Computed values

r²SCAN+rVV10 gives the (111) surface plane of (C₂H₆)(CH₄)(HCl)₂(PCl₂F) (P1) a specific surface energy of 0.1 J m-2. Meep, on r²SCAN with the gap of HSE06 gives LaBiO₂Se (Cmcm) a flat-lens zone efficiency η under 633 nm illumination of 74 %.